{"formula": "Ba1 Mg1 O2", "sg": "P4/nmm", "case": "point defect Ba_i, in the growth environment that most promotes this defect", "xc": "r2SCAN with HSE06 band edges", "remark": "further charges may be stable", "E_f(q = +2, EF = E_VBM) [eV]": -1.88}
{"formula": "Li4 Nb1 O12 Ta3", "sg": "R3", "case": "point defect Ti_Nb, in the growth environment that most promotes this defect", "xc": "r2SCAN with HSE06 band edges", "E_f(q = -1, EF = E_VBM) [eV]": 2.99}
{"formula": "SrMgSi", "sg": "Pnma", "case": "interstitial Sr, in the growth that favours it most", "xc": "r2SCAN with HSE06 band edges", "remark": "further charges may be stable", "E_f(q = +2, EF = E_VBM) [eV]": 2.88, "E_f(q = +1, EF = E_VBM) [eV]": 3.21, "E_f(q = 0, EF = E_VBM) [eV]": 3.56}
{"formula": "Ag2VO2(AsO4)", "sg": "P-1", "case": "Si on V's site, in the growth that favours it most", "xc": "r2SCAN with HSE06 band edges", "E_f(q = +2, EF = E_VBM) [eV]": 2.51, "E_f(q = 0, EF = E_VBM) [eV]": 2.65, "E_f(q = -1, EF = E_VBM) [eV]": 3.97}
{"formula": "Ca2 O10 Si2 Sn1 Ti1", "sg": "P-1", "case": "point defect La_Ca, in the growth environment that most promotes this defect", "xc": "r2SCAN with HSE06 band edges", "remark": "further charges may be stable", "E_f(q = 0, EF = E_VBM) [eV]": 0.72}
{"formula": "B-type Sc2O3", "sg": "C2/m", "case": "point defect Mn_Sc, Wyckoff 4i, x = 0.47, y = 0, z = 0.18, growth conditions giving the defect its lowest formation energy", "xc": "r2SCAN with HSE06 band edges", "remark": "further charges may be stable", "E_f(q = 0, EF = E_VBM) [eV]": 0.49}
{"formula": "Al1 Ge1 O3", "sg": "P-31m", "case": "point defect Cl_O, in the growth environment that most promotes this defect", "xc": "r2SCAN with HSE06 band edges", "remark": "further charges may be stable", "E_f(q = +1, EF = E_VBM) [eV]": -0.64}
{"formula": "Ba2 C2 F3 O6 Y1", "sg": "Pbcn", "case": "point defect La_Ba, in the growth environment that most promotes this defect", "xc": "r2SCAN with HSE06 band edges", "E_f(q = +1, EF = E_VBM) [eV]": -2.90, "E_f(q = 0, EF = E_VBM) [eV]": 2.93, "E_f(q = -1, EF = E_VBM) [eV]": 8.31, "E_f(q = -2, EF = E_VBM) [eV]": 14.88, "E_f(q = -3, EF = E_VBM) [eV]": 20.93}
{"formula": "Bi4 O11 Ta2", "sg": "P-1", "case": "point defect Sn_Bi, Wyckoff 2i, x = 0.07, y = 0.05, z = 0.32, growth conditions giving the defect its lowest formation energy", "xc": "r2SCAN with HSE06 band edges", "E_f(q = +1, EF = E_VBM) [eV]": -0.13}
{"formula": "B1 Bi3 O9 Te1", "sg": "P63", "case": "point defect Sn_Bi, in the growth environment that most promotes this defect", "xc": "r2SCAN with HSE06 band edges", "E_f(q = +1, EF = E_VBM) [eV]": -0.61}
{"formula": "Ba3 Mg1 O9 Ta2", "sg": "P-3m1", "case": "point defect La_Ba, under growth conditions most conducive to the defect, on the 1a site at (0, 0, 0)", "xc": "r2SCAN with HSE06 band edges", "remark": "further charges may be stable", "E_f(q = +1, EF = E_VBM) [eV]": -3.75}
{"formula": "Ba1 Cl1 O2 Sb1", "sg": "Cmcm", "case": "point defect Ba_Sb, in the growth environment that most promotes this defect", "xc": "r2SCAN with HSE06 band edges", "remark": "further charges may be stable", "E_f(q = 0, EF = E_VBM) [eV]": 1.61, "E_f(q = -1, EF = E_VBM) [eV]": 2.92}
{"formula": "monoclinic ZnWO4", "case": "point defect Cl_O, at (0.24, 0.12, 0.6), Wyckoff 4g, synthesis conditions most conducive to this defect", "xc": "r2SCAN with HSE06 band edges", "E_f(q = +1, EF = E_VBM) [eV]": -1.35}
{"formula": "Ba3 Cd1 O9 Ta2", "sg": "P-3m1", "case": "point defect Ni_Ta, in the growth environment that most promotes this defect", "xc": "r2SCAN with HSE06 band edges", "E_f(q = +2, EF = E_VBM) [eV]": 0.42}
{"formula": "scheelite-type YVO4", "case": "point defect Y_V, in the growth environment that most promotes this defect", "xc": "r2SCAN with HSE06 band edges", "E_f(q = +2, EF = E_VBM) [eV]": 1.81, "E_f(q = +1, EF = E_VBM) [eV]": 3.19, "E_f(q = 0, EF = E_VBM) [eV]": 4.49, "E_f(q = -1, EF = E_VBM) [eV]": 5.68, "E_f(q = -2, EF = E_VBM) [eV]": 7.38}
{"formula": "BaIn2O4", "sg": "P21/m", "case": "Mg on In's site, site 2e at 0.84 0.25 0.89, in the growth that favours it most", "xc": "r2SCAN with HSE06 band edges", "E_f(q = 0, EF = E_VBM) [eV]": 1.53}
{"formula": "cubic La2O3", "sg": "Ia-3", "case": "point defect Y_La, under growth conditions most conducive to the defect, on the 8a site at (0, 0, 0)", "xc": "r2SCAN with HSE06 band edges", "E_f(q = +2, EF = E_VBM) [eV]": -0.62}
{"formula": "Na2CaZrSi2O7F2", "sg": "P21/c", "case": "S on F's site, site 4e at 0.37 0.13 0.99, in the growth that favours it most", "xc": "r2SCAN with HSE06 band edges", "remark": "further charges may be stable", "E_f(q = +1, EF = E_VBM) [eV]": 0.15}
{"formula": "Bi2 O6 Se1", "sg": "Ccce", "case": "point defect O_i, reservoirs: phases into which the host would decompose", "xc": "r2SCAN with HSE06 band edges", "remark": "further charges may be stable", "E_f(q = +2, EF = E_VBM) [eV]": 0.21, "E_f(q = +1, EF = E_VBM) [eV]": 0.79}
{"formula": "Ba2SrO3", "sg": "Immm", "case": "Cl on O's site, site 4j at 0.5 0 0.15, in the growth that favours it most", "xc": "r2SCAN with HSE06 band edges", "remark": "further charges may be stable", "E_f(q = +1, EF = E_VBM) [eV]": -2.05, "E_f(q = 0, EF = E_VBM) [eV]": 1.49}
{"formula": "KIO4", "sg": "I41/a", "case": "interstitial K, in equilibrium with the phases into which the crystal would decompose", "xc": "r2SCAN with HSE06 band edges", "remark": "further charges may be stable", "E_f(q = +1, EF = E_VBM) [eV]": -1.40, "E_f(q = -1, EF = E_VBM) [eV]": 6.79}
{"formula": "tetragonal SrZrO3", "sg": "I4/mcm", "case": "interstitial O, in the growth that favours it most", "xc": "r2SCAN with HSE06 band edges", "remark": "further charges may be stable; The perfect crystal gains by a distortion that a defect or a carrier set off in another calculation, so it is probably unstable at 0 K, and these numbers are for the undistorted form", "E_f(q = +2, EF = E_VBM) [eV]": 0.66}
{"formula": "Hf3 N2 O3", "sg": "Cmcm", "case": "point defect N_O, 4c site at fractional coordinates (0, 0.75, 0.25), growth optimized for forming this defect", "xc": "r2SCAN with HSE06 band edges", "remark": "further charges may be stable", "E_f(q = -1, EF = E_VBM) [eV]": 2.37}
{"formula": "Cs1 Er1 Se3 Zn1", "sg": "Cmcm", "case": "point defect Mn_Zn, in the growth environment that most promotes this defect", "xc": "r2SCAN+rVV10 with HSE06 band edges", "E_f(q = +1, EF = E_VBM) [eV]": -0.10, "E_f(q = 0, EF = E_VBM) [eV]": 0.02}
{"formula": "Ca1 Mg2 N2", "sg": "P-3m1", "case": "point defect Co_Mg, in the growth environment that most promotes this defect", "xc": "r2SCAN with HSE06 band edges", "E_f(q = +3, EF = E_VBM) [eV]": -0.38, "E_f(q = +1, EF = E_VBM) [eV]": 0.15}
{"formula": "O5 Se2", "sg": "P21/c", "case": "point defect V_O, 4e (0.21, 0.61, 0.88), μi from equilibrium with the host's decomposition phases", "xc": "r2SCAN+rVV10 with HSE06 band edges", "remark": "From another starting structure this defect rearranged the whole cell, so a lower form exists, its energies are upper limits, and its levels may be wrong", "E_f(q = +2, EF = E_VBM) [eV]": -1.69, "E_f(q = +1, EF = E_VBM) [eV]": -0.55}
{"formula": "Ag3HfF7", "sg": "Cm", "case": "Sc on Hf's site, in the growth that favours it most", "xc": "r2SCAN with HSE06 band edges", "remark": "further charges may be stable; Its formation energy is below zero at every Fermi level, so either the crystal takes up this defect in bulk, or a competing phase that would limit it isn't listed", "E_f(q = 0, EF = E_VBM) [eV]": -0.22, "E_f(q = -1, EF = E_VBM) [eV]": 1.85}
{"formula": "O9 Ta2 Te2", "sg": "P21/c", "case": "point defect O_i, in the growth environment that most promotes this defect", "xc": "r2SCAN with HSE06 band edges", "remark": "further charges may be stable", "E_f(q = +2, EF = E_VBM) [eV]": -1.07, "E_f(q = +1, EF = E_VBM) [eV]": 0.75}
{"formula": "SbO(AsO4)", "sg": "P212121", "case": "As on Sb's site, in the growth that favours it most", "xc": "r2SCAN with HSE06 band edges", "E_f(q = +1, EF = E_VBM) [eV]": -0.76, "E_f(q = 0, EF = E_VBM) [eV]": 0.33}
{"formula": "rutile SnO2", "sg": "P42/mnm", "case": "point defect Si_Sn, in the growth environment that most promotes this defect", "xc": "r2SCAN with HSE06 band edges", "E_f(q = +1, EF = E_VBM) [eV]": 1.12}
{"formula": "Zn2MoO4(TeO3)", "sg": "P21", "case": "interstitial O, in the growth that favours it most", "xc": "r2SCAN with HSE06 band edges", "remark": "further charges may be stable", "E_f(q = +2, EF = E_VBM) [eV]": -0.32}
{"formula": "Hf1 O2", "sg": "Pca21", "case": "point defect Ni_Hf, in the growth environment that most promotes this defect", "xc": "r2SCAN with HSE06 band edges", "remark": "further charges may be stable", "E_f(q = -4, EF = E_VBM) [eV]": 16.32}